First-principles data

With r2SCAN+SOC, we obtain for orthorhombic CsRbPbBrI3 [Imm2] a harmonic average of the effective mass of holes over crystal directions of 0.286 m0.